Simulation summary

Task: estimate the r2SCAN result for IrPTe (P21/c).
Answer: lattice constant a 6.305 Å, lattice constant b 6.064 Å, lattice constant c 6.249 Å, density 10.05 g/cm³, mean distance to the nearest neighbour 2.428 Å and β of the conventional cell 103.9 °

Task: estimate the PBEsol result for Fe2La3O7 (I4/mmm).
Answer: magnetic moment 0.43 μB per atom

Task: estimate the HSE06 result for Ag2Au7 (P-31m).
Answer: density of states within about 0.2 eV of the Fermi level 0.212 states/eV per atom

Q: What does LDA give for Fe2S3 (iron sesquisulfide) (R-3)?
A: The density of states within about 0.2 eV of the Fermi level is 1.071 states/eV per atom, the spin polarisation near the Fermi level is -7.68 % and the largest spin moment on one atom is 0.465 μB.